{"compound": "non-crystalline HfO₂ with 6.7 surface OH groups per square nanometer", "system": "reaction O-[C2H6ClSi]* + HfCl4 → O-HfCl3* + [C2H6ClSi]Cl at a full inhibitor layer of dichlorodimethylsilane (bound by SiMe2Cl2 + H* → SiC2H6Cl* + HCl; 3.3 per nm²), lateral cell area 1.19 nm², under 10 Pa of gas", "method": "transition-state theory on HSE06-D3(BJ)//r2SCAN+rVV10", "remark": "not checked against measurements; from a constrained structure, not a true saddle; one patch of a glass that a learned potential made; with estimated vibrations", "base-10 logarithm of the per-site net rate in s⁻¹ at 150 °C, assuming no competing reactions": -20.5, "base-10 logarithm of the per-site net rate in s⁻¹ at 250 °C, assuming no competing reactions": -16.8, "base-10 logarithm of the per-site net rate in s⁻¹ at 350 °C, assuming no competing reactions": -14.3}
{"compound": "(101) face of α-cristobalite (SiO₂) bearing 4.9 silicon–hydrogen bonds per square nanometer", "system": "bis(cyclopentadienyl)ruthenium adsorbed, lateral cell area 1.63 nm², under 10 Pa of gas", "method": "transition-state theory on HSE06-D3(BJ)//r2SCAN+rVV10", "remark": "not checked against measurements", "log10 of the equilibrium fractional coverage by the intact molecule at 250 °C, ignoring reactions": -7.6}
{"compound": "(2×1)-O/W(110) with 1/2 ML of O at 3-fold sites", "system": "reaction C4H9S* → C4H9* + S* at a full inhibitor layer of butanethiol (bound by BuSH → C4H9S* + ½ H2; 5.3 per nm²), supercell area of 1.70 nm²", "method": "optB88-vdW//r2SCAN+rVV10", "remark": "r2SCAN+rVV10 missed its lab check on layers' densities and losses", "reaction barrier [eV]": 0.92}
{"compound": "clean Ru(0001)", "system": "reaction HfCl4 → HfCl3* + Cl* at a full inhibitor layer of 1,3-diisopropylimidazol-2-ylidene (bound by IiPr → C9H15N2* + ½ H2; 1.9 per nm²), lateral cell area 1.57 nm², under 10 Pa of gas", "method": "transition-state theory on rev-vdW-DF2//r2SCAN+rVV10", "remark": "not checked against measurements; an unconfirmed saddle; the inhibitors move aside, over an unknown barrier; with estimated vibrations", "Arrhenius Ea of the reaction from the adsorbed state at 250 °C [eV]": 1.47, "log10 of the surface reaction rate constant relative to the adsorbed state, k in s⁻¹, T = 250 °C": -2.2, "log10 of the back-reaction rate constant in s⁻¹ at 250 °C": -2.0, "log10 of the reactive sticking probability at 250 °C": -15.7}
{"compound": "clean Cu(111)", "system": "reaction Ru(EtCp)2 → Ru(EtCp)* + EtCp* (Ru(EtCp)2 = bis(ethylcyclopentadienyl)ruthenium) at a full inhibitor layer of butylsilane (bound by SiH3(nBu) → SiC4H11* + ½ H2; 6.1 per nm²), lateral cell area 1.48 nm², under 10 Pa of gas", "method": "transition-state theory on rev-vdW-DF2//r2SCAN+rVV10", "remark": "not checked against measurements; a surface atom is drawn up, over an unknown barrier; from a constrained structure, not a true saddle; its electronic state is in doubt; with estimated vibrations", "log10 of the surface reaction rate constant relative to the adsorbed state, k in s⁻¹, T = 250 °C": -35.6}
{"compound": "clean TiN (100) facet", "system": "reaction [C6H6N]* + Si2Cl6 → Cl* + [C6H6N]Si(SiCl3)Cl2 at a full inhibitor layer of aniline (bound by aniline → C6H6N* + ½ H2; 4.5 per nm²), supercell area of 1.78 nm²", "method": "rev-vdW-DF2//r2SCAN+rVV10", "remark": "not checked against measurements; other bonds change too", "overall reaction energy, separated reactants to separated products [eV]": 0.22}